Computed values

r2SCAN (our DFT code) run on atomic oxygen on the Co monolayer supported on Rh(111) at a strain of +1% finished: ΔE_ads(O, θ = 1/4 ML) = -3.11 eV, adsorption energy E_ads of the O added between 1/4 and 1/2 ML = -2.61 eV, oxygen adsorption energy for the coverage step from 1/2 to 1 ML = -1.52 eV, adsorption-induced work-function shift ΔΦ at θ = 1/4 ML = 0.50 eV
PET-MAD (a learned potential) run on oxygen on Os(0001) at -4% strain finished: ΔE_ads(O, θ = 1/4 ML) = -3.04 eV, adsorption energy E_ads of the O added between 1/4 and 1/2 ML = -2.85 eV, oxygen adsorption energy for the coverage step from 1/2 to 1 ML = -2.14 eV, O–surface stretching frequency at 1/4 ML = 552 1/cm
the mean of r2SCAN and BEEF-vdW run on O/Sc(0001) at +3% strain finished: ΔE_ads(O, θ = 1/4 ML) = -6.60 eV, adsorption energy E_ads of the O added between 1/4 and 1/2 ML = -6.52 eV, oxygen adsorption energy for the coverage step from 1/2 to 1 ML = -6.37 eV, adsorption-induced work-function shift ΔΦ at θ = 1/4 ML = 0.03 eV, O–surface stretching frequency at 1/4 ML = 234 1/cm, ΔE for exchanging the top two layers in the presence of oxygen = 0.00 eV atom⁻¹
PET-MAD (a learned potential) run on oxygen on Ag(111) finished: ΔE_ads(O, θ = 1/4 ML) = -1.44 eV, adsorption energy E_ads of the O added between 1/4 and 1/2 ML = -0.199 eV, oxygen adsorption energy for the coverage step from 1/2 to 1 ML = 1.11 eV, O–surface stretching frequency at 1/4 ML = 371 1/cm
PET-MAD (a learned potential) run on O/Rh(111) at +0.7% strain finished: ΔE_ads(O, θ = 1/4 ML) = -3.00 eV, adsorption energy E_ads of the O added between 1/4 and 1/2 ML = -2.46 eV, oxygen adsorption energy for the coverage step from 1/2 to 1 ML = -1.42 eV, O–surface stretching frequency at 1/4 ML = 507 1/cm
PET-MAD (a learned potential) run on oxygen adsorbed on +4%-strained Os(0001) with a subsurface Ir layer finished: ΔE_ads(O, θ = 1/4 ML) = -4.22 eV, adsorption energy E_ads of the O added between 1/4 and 1/2 ML = -3.42 eV, oxygen adsorption energy for the coverage step from 1/2 to 1 ML = -2.81 eV, O–surface stretching frequency at 1/4 ML = 479 1/cm
r2SCAN (VASP, four layers) run on oxygen on the (0001) face of yttrium finished: ΔE_ads(O, θ = 1/4 ML) = -6.66 eV, adsorption-induced work-function shift ΔΦ at θ = 1/4 ML = 0.13 eV, O–surface stretching frequency at 1/4 ML = 191 1/cm
PET-MAD (a learned potential) run on oxygen adsorbed on +5%-strained Ni(111) with a subsurface Pt layer finished: ΔE_ads(O, θ = 1/4 ML) = -4.23 eV, adsorption energy E_ads of the O added between 1/4 and 1/2 ML = -3.27 eV, oxygen adsorption energy for the coverage step from 1/2 to 1 ML = -1.42 eV, O–surface stretching frequency at 1/4 ML = 517 1/cm
PET-MAD (a learned potential) run on atomic oxygen on the Al monolayer supported on Ru(0001) at a strain of +10% finished: ΔE_ads(O, θ = 1/4 ML) = -5.18 eV, adsorption energy E_ads of the O added between 1/4 and 1/2 ML = -5.49 eV, oxygen adsorption energy for the coverage step from 1/2 to 1 ML = -6.00 eV, O–surface stretching frequency at 1/4 ML = 300 1/cm
PET-MAD (a learned potential) run on O/Mo(110) at +6% strain finished: ΔE_ads(O, θ = 1/4 ML) = -5.07 eV, adsorption energy E_ads of the O added between 1/4 and 1/2 ML = -4.90 eV, oxygen adsorption energy for the coverage step from 1/2 to 1 ML = -4.36 eV, O–surface stretching frequency at 1/4 ML = 426 1/cm
PET-MAD (a learned potential) run on oxygen on a monolayer of Mo on Tc(0001) finished: ΔE_ads(O, θ = 1/4 ML) = -5.44 eV, adsorption energy E_ads of the O added between 1/4 and 1/2 ML = -4.94 eV, oxygen adsorption energy for the coverage step from 1/2 to 1 ML = -4.57 eV, O–surface stretching frequency at 1/4 ML = 535 1/cm
PET-MAD (a learned potential) run on oxygen on +2%-strained Re_ML/Os/Pt(111) finished: ΔE_ads(O, θ = 1/4 ML) = -4.85 eV, adsorption energy E_ads of the O added between 1/4 and 1/2 ML = -4.67 eV, oxygen adsorption energy for the coverage step from 1/2 to 1 ML = -4.02 eV, O–surface stretching frequency at 1/4 ML = 507 1/cm
BEEF-vdW (Quantum ESPRESSO, free layers: 2, layers: 5) run on O on 2 ML Re/Al(111) finished: ΔE_ads(O, θ = 1/4 ML) = -3.59 eV, adsorption energy E_ads of the O added between 1/4 and 1/2 ML = -3.63 eV, oxygen adsorption energy for the coverage step from 1/2 to 1 ML = -3.16 eV, adsorption-induced work-function shift ΔΦ at θ = 1/4 ML = 0.07 eV
PET-MAD (a learned potential) run on atomic oxygen on the Ag monolayer supported on Ir(111) at a strain of +2% finished: ΔE_ads(O, θ = 1/4 ML) = -1.29 eV, adsorption energy E_ads of the O added between 1/4 and 1/2 ML = 0.0767 eV, oxygen adsorption energy for the coverage step from 1/2 to 1 ML = 1.21 eV, O–surface stretching frequency at 1/4 ML = 428 1/cm
HSE06 (our DFT code, free layers: 2, k points: 12, layers: 4) run on O/Pt(111) at +5% strain finished: ΔE_ads(O, θ = 1/4 ML) = -1.32 eV, adsorption energy E_ads of the O added between 1/4 and 1/2 ML = -1.00 eV, oxygen adsorption energy for the coverage step from 1/2 to 1 ML = 0.0978 eV, adsorption-induced work-function shift ΔΦ at θ = 1/4 ML = 0.34 eV
PET-MAD (a learned potential) run on chemisorbed O on 1 ML Ir/Mo(110) finished: ΔE_ads(O, θ = 1/4 ML) = -2.64 eV, adsorption energy E_ads of the O added between 1/4 and 1/2 ML = -2.22 eV, oxygen adsorption energy for the coverage step from 1/2 to 1 ML = -1.66 eV, O–surface stretching frequency at 1/4 ML = 381 1/cm